Calculated properties

According to DFT (r2SCAN), the Ba-Ag-Zn compound Ba2Ag2Zn (C2/m, monoclinic) has an elastic constant (C46) of 0.7 GPa.
At the r²SCAN+rVV10 shifted to the HSE06 gap level, TmLuS2Br2 (Pmm2) shows a refractive index at 589 nm (along a) of 2.22, a refractive index at 589 nm (along b) of 2.27 and a refractive index at 589 nm (along c) of 2.12.
According to r²SCAN+rVV10, C14H16O4S (P-1, triclinic) has an electron mass (at 22° from [011]) of 20 m_e and an electron mass (at 16° from [1−11]) of 39 m_e.
According to r²SCAN+rVV10, the sodium bismuth telluride NaBiTe2 (R-3m, rhombohedral) has a distance to the next valence band of 0.18 eV.
At the DFT (r2SCAN) level, the tantalum indium aluminum carbide Ta4InAlC2 (P-6m2, hexagonal) shows an elastic constant (C11) of 341 GPa, an elastic constant (C12) of 115 GPa, an elastic constant (C13) of 137 GPa, an elastic constant (C33) of 329 GPa and an elastic constant (C44) of 139 GPa.
According to DFT (r2SCAN), the copper indium gallium selenide Cu2InGaSe4 (I-42m, tetragonal) has an elastic constant (C11) of 88.7 GPa, an elastic constant (C12) of 56.2 GPa, an elastic constant (C13) of 54.2 GPa, an elastic constant (C33) of 86.7 GPa, an elastic constant (C44) of 37.6 GPa and an elastic constant (C66) of 39.1 GPa.
According to r²SCAN+rVV10, the rubidium lutetium selenide RbLuSe2 (R-3m, rhombohedral) has an electron density of states mass of 1.3 m_e, an effective density of conduction states at 300 K of 3.6e+19 per cm³, a distance to the next conduction band of 2.23 eV, a hole mass of 0.66 m_e, a hole density of states mass of 1.4 m_e and an effective density of valence states at 300 K of 4.1e+19 per cm³.
According to DFT (r2SCAN), the Ca-Pt-Au compound Ca2PtAu (P21/m, monoclinic) has a reflectance (450 nm) of 42 %, a reflectance (550 nm) of 49 %, a reflectance (633 nm) of 43 % and a reflectance (650 nm) of 42 %.
According to DFT (r2SCAN), the zirconium antimonide Zr8Sb (I4/mmm, tetragonal) has a mean Bader charge (Zr) of 0.21 e and a mean Bader charge (Sb) of -1.63 e.
According to r²SCAN+rVV10 shifted to the HSE06 gap, the sodium actinium neptunium sulfide Na4Ac3NpS8 (R-3m, rhombohedral) has a refractive index at long wavelengths of 2.19, an electronic permittivity of 4.80, a refractive index at 589 nm of 2.34, a birefringence at long wavelengths of 0.157, a birefringence at 589 nm of 0.258 and an onset of direct absorption at 1 per μm of 2.33 eV.
According to r²SCAN+U+rVV10, K4W2OCl10 (I4/mmm) has an electrons per atom (filled shells, Cl 3p) of 5.5 and a band centre from the valence band top (filled shells, Cl 3p) of -2.95 eV.
At the r²SCAN+rVV10 level, Cs3Er2YS6 (C2/m) shows a volume of 28 Å³/atom.
At the r²SCAN+U level, CsBaTiF6 (Imma) shows an electrons per atom (filled shells, F 2p) of 5.7 and a band centre from the valence band top (filled shells, F 2p) of -5.23 eV.
At the DFT (r2SCAN) level, the Sr-Pd-Sn compound Sr2PdSn6 (Amm2, orthorhombic) shows a calculated band gap with spin-orbit coupling of 0.00 eV.
At the r²SCAN+rVV10 level, Cs3PbIn3Br8 (R-3m) shows a mean Bader charge (Cs) of 0.83 e, a mean Bader charge (Pb) of 1.20 e, a mean Bader charge (In) of 0.73 e and a mean Bader charge (Br) of -0.74 e.
According to r²SCAN+U, Cs2BaCu2F7 (I4/mmm) has a formation energy of -2.7 eV/atom.
At the r²SCAN+rVV10 level, KY2I7 (Cmmm) shows a nearest neighbours (Y–I) of 2.98 Å and a nearest neighbours (K–I) of 4.08 Å.
At the r²SCAN + spin-orbit coupling level, C13H14O3S (P-1, triclinic) shows a r2SCAN gap with the coupling of 3.64 eV.
According to r²SCAN+U, the tin vanadium tungsten oxide SnV2WO8 (Cmmm, orthorhombic) has a density of 6.66 g/cm³.
At the r²SCAN+U+rVV10 level, the potassium vanadium bromide KVBr3 (P63/mmc, hexagonal) shows an energy above hull of 19 meV/atom and a density of 3.79 g/cm³.
According to DFT (r2SCAN), Rb(O2)2 (Cmce, orthorhombic) has a permittivity at 633 nm (ε1) of 1.4 and a permittivity at 633 nm (ε2) of 0.01.
According to DFT (r2SCAN), SrRhAtO6 (P312, trigonal) has a mean electron effective mass of 2.30 m_e.
According to DFT (r2SCAN), the lanthanum magnesium boride LaMgB (Cmcm, orthorhombic) has a permittivity at 633 nm (ε1) of -8.3 and a permittivity at 633 nm (ε2) of 15.
At the DFT (r2SCAN) level, Gd4C2Br3 (Pnma, orthorhombic) shows a nearest neighbours (Gd–C) of 2.44 Å and a nearest neighbours (Gd–Br) of 2.81 Å.